Computed values

Calculations on Li2O3 [C2/m] with PBE yield a mean atomic volume of 10 Å³/atom.